Calculated properties

Li3PO2F4 (Amm2) by HSE06 hybrid DFT -> calculated band gap 8.36 eV
Li2CdSiS4 (Pna2_1) by HSEsol -> calculated band gap 4.13 eV; vs experimental value: Li2CdSiS4 (orthorhombic, Pmn21): band gap = 3.76 eV